First-principles data

At the DFT-LDA level, a Ge_Fe center in cubic perovskite strontium ferrate(IV) (25% Ge) shows a DOS near EF (about ±0.4 eV) of 0.278 states/eV per atom, a spin polarisation in the vicinity of the Fermi level of -28.65 %, a total magnetic moment per cell of 10.68 μ_B and a largest single-site spin moment (m_max) of 2.867 μ_B.

According to DFT (PBEsol), a Ge_C center in YMn2Al2C (No. 123) (1 in 4) has a DOS near EF (about ±0.4 eV) of 0.543 states/eV per atom, a spin polarisation in the vicinity of the Fermi level of -11.66 %, a total magnetic moment per cell of 6.083 μ_B and a largest single-site spin moment (m_max) of 1.370 μ_B.

At the TASK level, a Ge_Ga center in Ir2Ni5Ga (No. 69) (1 in 4) shows a DOS near EF (about ±0.4 eV) of 1.242 states/eV per atom.

At the TM level, HfMoSi (No. 62) shows a DOS near EF (about ±0.4 eV) of 0.446 states/eV per atom.

According to PBEsol+SOC, Gd substituting for Y in YSi2 (P6/mmm) (1 in 8) has a DOS near EF (about ±0.4 eV) of 0.542 states/eV per atom, a total magnetic moment per cell of 6.606 μ_B, a largest single-site spin moment (m_max) of 6.672 μ_B and a maximum absolute local orbital moment of 0.089 μ_B.

At the mBEEF level, V2MoAu (No. 123) shows a DOS near EF (about ±0.4 eV) of 1.063 states/eV per atom.

At the WC level, L12 TiCo3 (No. 221) shows a DOS near EF (about ±0.4 eV) of 1.270 states/eV per atom, a spin polarisation in the vicinity of the Fermi level of -44.40 % and a largest single-site spin moment (m_max) of 0.954 μ_B.

At the DFT (PBEsol) level, AlGaBi2S4 (No. 12) shows a DOS near EF (about ±0.4 eV) of 0.117 states/eV per atom and an AlBiS2–GaBiS2 mixing energy (C2/c endmembers as reference) of 1.421 meV/atom.

According to DFT (PBEsol), In substituting for Cu in Pt2CuAl (P4/mmm) (8.33% In) has a DOS near EF (about ±0.4 eV) of 0.211 states/eV per atom.

According to HSE06 hybrid DFT, a Zn_Al center (4-fold site) in La2Pt4Al3Sn (No. 115) (6.67% Zn) has a DOS near EF (about ±0.4 eV) of 0.469 states/eV per atom.

According to OFR2, Ti15PtC10 (No. 160) has a DOS near EF (about ±0.4 eV) of 0.544 states/eV per atom.

At the r2SCAN+SOC level, a Pd_Pt center (site 2 of 3) in RhPt3Zn4 (No. 123) (16.7% Pd) shows a DOS near EF (about ±0.4 eV) of 0.233 states/eV per atom.